{"compound": "GaCo4Mn2Ge", "space_group": "R-3m, #166", "method": "PBEsol+DMFT at 600 K with a fixed double counting, paramagnetic", "paramagnetic DMFT band gap [eV]": 0.0, "largest equal-time local moment ⟨m_z²⟩^(1/2) from dynamical mean-field theory (DMFT) [μ_B]": 3.56, "largest long-time local moment (z component, paramagnetic DMFT) [μ_B]": 3.37}
{"compound": "MgBa2Te3", "space_group": "Pnma, #62", "system": "compare: mixture", "method": "LDA", "LDA equilibrium volume [Å^3/atom]": 34.82, "LDA formation energy [eV atom⁻¹]": -1.511}
{"compound": "SnGa2CaN4", "space_group": "I-42m, #121", "method": "DD-r2SCANH with spin-orbit coupling", "DD-r²SCANH Eg(min. direct) − Eg(fundamental) [eV]": 0.00}
{"compound": "CaTi2O4", "space_group": "Cmcm", "method": "r²SCAN", "volumetric mass density [g/cc]": 4.44, "E_compound − E_competing phases [meV/atom]": 32, "crystal binding energy relative to isolated atoms [eV atom⁻¹]": 6.49, "D(EF) [per eV per atom]": 0.39}
{"compound": "LaIn3S6", "space_group": "P21/m", "method": "r²SCAN", "volume per atom [Å^3/atom]": 22.6}
{"compound": "Ti2CaSrO6", "space_group": "Cmcm, #63", "method": "r²SCAN", "elastic shear modulus [GPa]": 110, "modulus of elasticity [GPa]": 276}
{"compound": "NaSi2N3", "space_group": "Cmc2_1, #36", "method": "a photovoltaic cell's simulation (drift-diffusion, with HSE06's gap and AMSET on r2SCAN's bands)", "power conversion efficiency under 520 nm laser illumination [%]": 0.00}
{"compound": "Ti2In", "space_group": "P-3m1", "method": "r²SCAN", "magnetic moment per atom [μB/atom]": 0.27}
{"compound": "Al5Sb3Te3", "space_group": "Pmm2, #25", "method": "the RPA on the volume (on r2SCAN's orbitals)", "RPA atomic volume [Å^3/atom]": 30.64}
{"compound": "Pt2MgSi2", "space_group": "P2_1/m, #11", "method": "r²SCAN", "volumetric mass density [g/cc]": 8.91, "E_compound − E_competing phases [meV/atom]": 116, "crystal binding energy relative to isolated atoms [eV atom⁻¹]": 5.14, "D(EF) [per eV per atom]": 0.30}
{"compound": "FeNb4P", "space_group": "P4/mcc, #124", "system": "(101) slab", "method": "r²SCAN", "surface formation energy [J/m2]": 2.28}
{"compound": "Cu2Y3CsTe6", "space_group": "C2/m, #12", "method": "HSE06", "ΔHf [eV atom⁻¹]": -1.31}
{"compound": "TaRu7", "space_group": "P-6m2", "system": "(10-13) surface", "method": "r²SCAN", "surface formation energy [J/m2]": 2.93}
{"compound": "AlZn4Ag5", "space_group": "P4/mmm, #123", "method": "revTPSS", "magnetic moment per atom [μB/atom]": 0.00}
{"compound": "Al2Zn3Te6", "space_group": "C2, #5", "method": "G0W0 with spin-orbit coupling", "computed band gap Eg [eV]": 2.48}
{"compound": "HgCs2Te", "space_group": "Fm-3m, #225", "method": "G0W0 from HSE06 with spin-orbit coupling", "E_inv (G0W0, negative for inverted bands) [eV]": 3.04, "G₀W₀ margin of the topological class [eV]": 3.04}